Computed values

Task: estimate the r²SCAN+rVV10 result for Tl2NpBr6 (P-31m).
Answer: mean Bader charge on thallium atoms 0.70 e, mean Bader charge on neptunium atoms 2.13 e and mean Bader charge on bromine atoms -0.59 e

Task: estimate the DFT (r2SCAN) result for Ta3Nb2Ir (Cmmm).
Answer: mean Bader charge on tantalum atoms 0.48 e, mean Bader charge on niobium atoms 0.19 e and mean Bader charge on iridium atoms -1.82 e

Q: What does r²SCAN+rVV10 give for ordered TiTe0.5S1.5 (Pm)?
A: The mean Bader charge on titanium atoms is 1.74 e, the mean Bader charge on tellurium atoms is -0.52 e and the mean Bader charge on sulfur atoms is -0.99 e.

Task: estimate the DFT (r2SCAN) result for Ce2UN4 (Pbam).
Answer: mean Bader charge on cerium atoms 1.90 e, mean Bader charge on uranium atoms 2.46 e and mean Bader charge on nitrogen atoms -1.57 e

Task: estimate the DFT (r2SCAN) result for Rh12IrPt3 (P4/mmm).
Answer: mean Bader charge on rhodium atoms 0.09 e, mean Bader charge on iridium atoms -0.14 e and mean Bader charge on platinum atoms -0.32 e

Q: What does DFT (r2SCAN) give for Ba2Pd3Sn4Bi (P-4m2)?
A: The mean Bader charge on barium atoms is 1.26 e, the mean Bader charge on palladium atoms is -0.84 e, the mean Bader charge on tin atoms is 0.05 e and the mean Bader charge on bismuth atoms is -0.22 e.

Q: What does DFT (r2SCAN) give for La3Cu11 (Immm)?
A: The mean Bader charge on lanthanum atoms is 1.42 e and the mean Bader charge on copper atoms is -0.39 e.

Q: What does DFT (r2SCAN) give for Sc2Rh4ZnIn (R-3m)?
A: The mean Bader charge on scandium atoms is 1.59 e, the mean Bader charge on rhodium atoms is -0.97 e, the mean Bader charge on zinc atoms is 0.25 e and the mean Bader charge on indium atoms is 0.46 e.